Computed values

methylated a-SiO₂ representing SiOCH, with surface densities of 2.8 nm⁻² for Si-CH₃ and 1.4 nm⁻² for OH, phenol adsorbed, surface cell area 1.45 nm², p = 10 Pa by transition-state theory on rev-vdW-DF2//r2SCAN+rVV10 (remark: not checked against measurements; one patch of a glass that a learned potential made; the slab may have a lower form) → log10(θ) at adsorption-desorption equilibrium for the intact molecule, 250 °C, reactions ignored -6.5